With r²SCAN+rVV10//rev-vdW-DF2, we obtain for the reaction Cu(hfac)(cod)* → Cu(cyclo[CCH2CH2CHCHCH2CH2CH])(hfac)* + H* on Al-terminated θ-CuAl2(001) precovered with 21.9 Cu per nm² (1.83 nm² cell, cod: 1,5-cyclooctadiene, hfac: hexafluoroacetylacetonate) (remark: the same calculation in rev-vdW-DF2 missed its lab check on clean surfaces' barriers; the surface itself rearranges; counts from the reactant's rearranged layer; the layer is metastable; the clean surface was searched harder than the layer; it binds differently on the clean surface) a transition-state energy relative to that on the clean surface, both referenced to the gas phase of -0.15 eV.
Calculations on the reaction SiH4* → SiH3* + H* on Si-terminated PtSi(011) (axes b < a < c) precovered with 3.8 CH3 per nm² (1.58 nm² cell) with optB88-vdW//rev-vdW-DF2 (remark: the same calculation in rev-vdW-DF2 missed its lab check on clean surfaces' barriers; it binds differently on the clean surface) yield a transition-state energy relative to that on the clean surface, both referenced to the gas phase of 0.15 eV.